Computed values

## TiN(111), with a full layer of NH in the places of the next N, reaction N-H* + Hf(NMe2)4 → N-Hf(NMe2)3* + HNMe2 (first ligand exchange), 0.93 nm² supercell
r2SCAN+rVV10 results
remark: not checked against measurements
E_ads before reaction (negative = bound): -0.93 eV
energy of reaction between isolated reactants and isolated products: -0.92 eV
reaction energy from separated reactants to separated products, best site found: -1.50 eV
energy of the adsorbed products relative to the separated reactants, before desorption: -0.29 eV

## β-phase Si3N4(0001) covered by 6.0 OH and 6.0 NH per nm², reaction OH* + BuSH → SBu* + H2O (BuSH = butanethiol), 1.50 nm² supercell, gas pressure 10 Pa
transition-state theory on ωB97M-V//r2SCAN+rVV10 results
remark: r2SCAN+rVV10 missed its lab check on sticking probabilities; the slab has a lower form
Arrhenius activation energy at 250 °C, relative to the adsorbed state: 2.58 eV
log10 of the forward rate constant from the adsorbed state (s⁻¹) at 250 °C: -13.8
log10 of the back-reaction rate constant in s⁻¹ at 250 °C: -3.7
base-10 logarithm of the reactive sticking coefficient, 250 °C: -25.7

## gas-phase dissociative electron attachment e⁻ + ReO3Me → ReO3 + CH3⁻
B2GP-PLYP-D3(BJ)//ωB97X-D3(BJ) results
remark: not checked against measurements
Eth (thermochemical, 0 K): 3.59 eV

## V_O filled by one H in amorphous Ga-Zn-O, Ga:Zn = 5:1, mean of the values at the individual sites
DD-PBE0 + transition-state theory with r2SCAN prefactors results
remark: a learned potential made the glass; not checked against measurements
base-10 logarithm of the transition-state-theory rate (per second) of the lowest-barrier H hop between metal neighbors, q = +1, 100 °C: -7.3
base-10 logarithm of the transition-state-theory rate (per second) of the lowest-barrier H hop between metal neighbors, q = +1, 250 °C: -1.4
base-10 logarithm of the transition-state-theory rate (per second) of the lowest-barrier H hop between metal neighbors, q = +1, 400 °C: 1.8

## amorphous In-Ga-Zn oxide (In:Ga:Zn = 1:2:1), In atom (with a share of the trapped electrons; neighbours O at 2.14, 2.20, 2.25, 2.26 and 2.27 Å; nearest metal Ga at 2.81 Å; 2.0 Å from the defect) at an O vacancy holding one H (charge -1; as H on metal; the missing O was bonded to 1 In, 2 Ga and 1 Zn; nearest metals Ga at 1.8 Å, In at 2.0 Å, In at 2.2 Å, Zn at 2.5 Å and In at 3.2 Å)
r2SCAN ΔSCF results
remark: not checked against measurements; a learned potential made the glass; the structure isn't a minimum in HSE06; metals trap two of the electrons, and in HSE06 such forms are almost never as stable as charge +1; without the cell's charged background, about 0.2 eV higher per unit of positive charge
In 3d core-level binding energy shift relative to the In average in the defect-free film: -0.48 eV

## amorphous InGaZnO4 with a low mass density of 4.75 g cm⁻³, O atom (bonded to 3 In; 3.89 Å from the defect) at interstitial H (charge -1; as a hydroxyl; nearest metals Ga at 2.4 Å, In at 2.5 Å, Zn at 2.7 Å, In at 2.9 Å and In at 3.0 Å)
LAK on r2SCAN geometries results
remark: such values missed their lab check; a learned potential made the glass; metals trap two of the electrons, and in HSE06 such forms are almost never as stable as charge +1
C_Q (e²qQ/h) of ¹⁷O: 4.10 MHz

## amorphous InGaZnO_x (In/Ga/Zn molar ratio 1/1/4), Zn atom (bonded to 4 O at 1.88 to 2.08 Å), defect-free quenched configuration #3
HSE06 on r2SCAN geometries results
remark: such values missed their lab check; a learned potential made the glass
⁶⁷Zn C_Q: -25.6 MHz

## ZrCo3B2 (space group P6/mmm), structure optimized with r2SCAN
PBEsol + Boltzmann transport with a constant mean free path results
remark: the same calculation in r2SCAN missed its lab check; the lattice has imaginary phonons at 295 K in one or more functionals; the mean Hall coefficient's sign depends on the scattering that is assumed; so anisotropic that a polycrystal's value can lie far from the mean
ordinary Hall coefficient for B ∥ a and ωcτ ≪ 1 at 295 K (RH < 0 for electrons): 0.669 ×10⁻¹⁰ m³/C
ordinary weak-field Hall coefficient at 295 K with the field along the c axis (negative for electron-like carriers): -3.05 ×10⁻¹⁰ m³/C
direction-averaged ordinary low-field Hall coefficient RH at 295 K (negative for electrons): -0.569 ×10⁻¹⁰ m³/C

## reaction Ru(CH3C(O)CC(CH3)O)* → Ru* + CH3C(O)CC(CH3)O* on Ru/Si-terminated CsCl-type RuSi(110)
rev-vdW-DF2 results
remark: the saddle has no imaginary mode on a rigid slab
d(Ru–C) at the transition state for the bond being cleaved: 2.74 Å
q_Bader(ads) at the TS: -1.88 e
ZPE correction to the forward barrier: 0.01 eV

## the reaction CH3CH2CH2CH2* → CH3CH2CH2CH* + H* on Rh(111)
RPBE//rev-vdW-DF2 results
activation barrier relative to the adsorbed reactant: 0.31 eV

## ZnO, S on the O site, defect charge q = 0, orientation-averaged
PBEsol (partly with r2SCAN force constants) + T-matrix and Boltzmann transport results
remark: the same calculation in r2SCAN missed its lab check
defect concentration giving ΔκL/κL,0 = −10% at 300 K: 4.2e+19 per cm³
defect concentration giving ΔκL/κL,0 = −50% at 300 K: 8.4e+20 per cm³

## the aqueous cleavage of the Si-Si bond of Si(SiH3)(CH3)(OH)-SiH3 (a cluster model of silicon with carbon) by HF, 3 further explicit waters, etchant at 1 mol/L, an alternative to the lowest path found, direct path with no adduct
PBE0-D3(BJ)/SMD//B3LYP-D4 results
remark: this method missed its lab check
Gibbs free energy barrier at 25 °C (largest rise from the reactants or any preceding minimum): 95.4 kJ mol⁻¹

## diamond cubic Si (space group Fd-3m), interstitial Nb, net spin 3 μB at charge +2 and 2 μB at charge +1
r²SCAN results
ΔQ in the one-dimensional configuration coordinate diagram (+2/+1): 0.82 amu^½ Å
maximum atomic displacement between charge states +2 and +1: 0.05 Å

## antiparallel bilayer of ZrS2 on H-MoTe2 in AbA CbA stacking, registry given bottom first, anions in caps, strained to a shared lattice constant a
r2SCAN+rVV10 results
remark: not checked against measurements; rough, as the gap is nearly or fully closed
total energy relative to the AbA BaC configuration: -13.93 meV per unit cell
interlayer spacing d (between the facing atomic planes): 3.225 Å
dipole potential step (upper vacuum relative to lower vacuum): -290.7 mV
interlayer shear frequency ωS in the rigid-layer model: 17.9 cm⁻¹
rigid-layer breathing mode frequency: 32.4 cm⁻¹
net electron gain of the top layer from the bottom layer: 8.29 ×10¹² cm⁻²

## pristine Cu(111), Sn atom (in ClSn; bonded to Cl, and to 3 Cu of the surface) of reacted SnCl4 (split into Cl2Sn (on Cu) and 2 × Cl (on Cu)), surface concentration Γ = 1.14 nm⁻²
r2SCAN ΔSCF on r2SCAN+rVV10 geometries results
remark: not checked against measurements; other products may be lower
XPS chemical shift of Sn 3d5/2 vs. Sn bonded to 4 Cl in SnCl4(g) (adsorbate-free surface work function added): -4.48 eV
initial-state Sn 3d5/2 CLS vs Sn bonded to 4 Cl in SnCl4(g), after adding Φ of the adsorbate-free surface: -1.29 eV
screening contribution ΔE_scr to the Sn 3d5/2 XPS shift from Sn with 4 Cl nearest neighbours in SnCl4 vapour, after adding the surface's pre-adsorption work function: -3.19 eV

## gas-phase reaction WCl5 + Si(NH2)(OSiH3)3 → W(NH2)Cl4 + SiCl(OSiH3)3, second reactant: a molecular model of an amino group on oxide; surface modeled: silicon oxynitride
ωB97X-D3(BJ) results
length of the reacting W–Cl bond in the first reactant: 2.30 Å
BO_Mayer(W–Cl) of the reacting bond in reactant 1: 1.10
net charge on the W atom in reactant 1 by Hirshfeld partitioning: 0.51 e
bond distance d(Si–N) (reactant 2, reacting bond): 1.70 Å
Mayer's bond order for the reacting silicon-nitrogen bond in the second-listed reactant: 1.31
Hirshfeld atomic charge of Si at the reaction center in reactant 2: 0.58 e

## reaction of HCl with Si(OH)F2–OSiH3 (model compound for SiO2) that cleaves the Si–O linkage in aqueous solution, 3 additional explicit water molecules, 1 M preassociated etchant, associative pathway
ωB97M-V/SMD//B3LYP-D4 results
remark: this method missed its lab check
Eel(reactant complex) − Eel(separated reactants): -36.4 kJ mol⁻¹
Eel(TS1, Si-Cl formation) − Eel(separated reactants): -11.0 kJ mol⁻¹
electronic energy of the intermediate adduct with respect to the isolated reactants: -11.5 kJ mol⁻¹
electronic energy of the second transition state (Si–O bond breaking with hydrogen transfer) with respect to the isolated reactants: 30.2 kJ mol⁻¹
electronic energy of the product complex relative to the isolated reactants: 1.1 kJ mol⁻¹

## HF* on CO-precovered Ru(0001), 3.9 CO nm⁻², supercell area of 1.02 nm²
rev-vdW-DF2 results
q_ads (Bader): -0.02 e
work-function difference between the surface with and without the adsorbate: -0.01 eV
top harmonic vibrational frequency of the adsorbed species: 2918 cm⁻¹

## gas-phase dissociative electron attachment e⁻ + AcOtBu → (CH3)3COC(O)CH2⁻ + H, parent molecule: tert-butyl acetate
ωB97M-V//ωB97X-D3(BJ) results
remark: not checked against measurements
Eth (thermochemical, 0 K): 2.52 eV

## interstitial H near the interface of SiO2 on Si0.75Ge0.25(001) strained to Si, 1.9 Å from interface 2 in a-SiO2, bonded to 1 O for q = +1 and to 1 Si for q = -1
TASK results
remark: one site in one model; a lower state of another sort isn't counted; its depth differs with its charge; the same calculation in HSE06 missed its lab check
(+1/-1) charge transition level above the VBM of Si0.75Ge0.25: 0.27 eV

## gas-phase silylation reaction NbF5 + SiH2Cl2 → Nb(SiHCl2)F4 + HF
r2SCAN-D4//ωB97X-D3(BJ) results
remark: not checked against measurements
molar reaction enthalpy ΔrH at T = 298 K: 168.6 kJ mol⁻¹

## B–N hydrolysis (cluster: B(OH)2-NHSiH3, model for: SiBN, reagent and solvent: water), model with 3 extra explicit waters, reacting associatively in pure water
ωB97M-V/C-PCM//B3LYP-D4 results
remark: this method missed its lab check; in ωB97M-V/SMD it lies below a neighboring minimum, so is no barrier from that side
Gibbs energy of activation Δ‡G for TS1 measured from the isolated reactants (formation of the B-O bond, 25 °C): 68.6 kJ mol⁻¹

## Mo(110) slab with a p(2×1) array of O adatoms in threefold-coordinated hollows (½ monolayer), N atom (in C3H3N2; bonded to 2 C, and to 2 Mo of the surface) of reacted imidazole (split into C3H3N2 (on Mo) and H (on Mo)), surface concentration Γ = 0.89 nm⁻²
PBEsol ΔSCF on r2SCAN+rVV10 geometries results
remark: its lab check passed, but had no case like this; other products may be lower
N 1s XPS peak position on a Fermi-referenced binding-energy scale calibrated with one measured line: 399.23 eV

## isolated neutral Cr–Cr diatomic system, pair energy minus the sum of the isolated-atom energies, lowest state found
scalar-relativistic CCSD(T) results
remark: not checked against measurements
V(r = 1.5 Å): 0.434 eV
V(r = 1.6 Å): -0.187 eV
V(r = 1.8 Å): -0.485 eV